| compound | space group | case | theory | remark | surface energy γ [J m-2] |
|---|---|---|---|---|---|
| FeLaTeO6 | P-31c | (10-11)-oriented surface | r²SCAN+U | may be polar | 1.22 |
| Sc4V23CuGe24 | C2 | (001) surface | DFT-r2SCAN | - | 1.76 |
| Ni5P4O16 | P-1 | (010)-oriented surface | DFT-r2SCAN | - | 0.46 |
| CoFe2Lu | R-3m | (0001)-oriented surface | DFT-r2SCAN | - | 2.00 |
| AlTm2Si2 | Immm | (031)-oriented surface | DFT-r2SCAN | - | 1.41 |
| AlZr6N3 | P21/m | (100) surface | DFT-r2SCAN | - | 1.75 |
| Hf2TiO6 | Pbcn | (310) surface | DFT-r2SCAN | - | 1.47 |
| AlAs | - | (311)-oriented surface | r²SCAN+rVV10 | may be polar | 1.26 |